DFT results

[hybrid DFT (HSE06)] In2ZrSe3 (P21/m): computed bandgap energy = 0.30 eV
[DFT (r2SCAN)] SrNb2V2O11 (No. 8), Ta(V) defect (site 1 of 2), 1 in 4: energy of substitution = -0.89 eV
[DFT (r2SCAN)] In2Si2Te5S, sheet (remark: doubtful): electron affinity χ = 4.51 eV
[PET-OMat-S (machine-learned potential)] ZrTaTiWC4 (Cm): bulk modulus B_0 = 278 GPa
[DFT (r2SCAN)] Cd3Al2GaBi3Te3 (No. 8): average distance from Al to its 4 nearest neighbors = 2.742 Å, average distance from Ga to its 4 nearest neighbors = 2.741 Å
[MACE-MPA-0 (machine-learned potential)] In3N2P (No. 1), O(N) defect (site 3 of 4), 1 in 8: energy of substitution = -2.71 eV
[hybrid DFT (HSE06)] GSO (Gd2SiO5): computed largest gap near E_F = 6.351 eV, computed energy gap between occupied and unoccupied states = 6.351 eV, maximum site-projected spin moment = 6.936 μB [measured: band gap 5.95 eV (monoclinic, single crystal)]
[r2SCAN+SOC] YPdAs (P4/nmm), P substituting for As, 1 in 8: density of states N(E) averaged over approximately E_F ± 0.4 eV = 0.106 states/eV per atom
[r2SCAN+D3(BJ)] NbMo3S2Se6 (No. 187), As(Se) defect (site 3 of 3), 1 in 18: density of states N(E) averaged over approximately E_F ± 0.4 eV = 0.319 states/eV per atom
[GAM] Pt4Pd3Al (Fmmm): density of states N(E) averaged over approximately E_F ± 0.4 eV = 1.005 states/eV per atom
[r2SCAN+SOC] Pt3Ge2Si2 (No. 12), (0 0 1) surface plane, 10.0 Å film: density of states N(E) averaged over approximately E_F ± 0.2 eV = 0.382 states/eV per atom
[MS1] BaMnP (No. 129), (1 0 0) surface plane, 9.4 Å film: density of states N(E) averaged over approximately E_F ± 0.2 eV = 0.446 states/eV per atom, spin polarisation near the Fermi level = -0.36 %, maximum site-projected spin moment = 2.863 μB
[PET-MAD-S 1.6 (machine-learned potential)] BaMgCdPAs (No. 36): formation enthalpy = -0.87 eV/atom
[hybrid DFT (HSE06)] Ba2CoMoO6 (Fm-3m), V substituting for Mo, 1 in 4: total magnetic moment per cell = 12.99 μB, maximum site-projected spin moment = 3.107 μB
[MVS] Ta3NbMoS10 (No. 8) (remark: doubtful: the average over energy may be far from the value at the Fermi level itself, and can even change the other way): density of states N(E) averaged over approximately E_F ± 0.4 eV = 0.503 states/eV per atom
[DFT (r2SCAN)] Y3Au2Ga (No. 123): lattice parameter a = 3.579 Å, cell length c = 10.77 Å, crystal density = 8.794 g/cm3, mean nearest-neighbour (NN) spacing = 3.091 Å, average distance from Ga to its 8 nearest neighbors = 3.102 Å